Simulation summary

When NiIn3O6 in P-3 is calculated with r2SCAN+U, the volume is 11.9 Å³ per atom.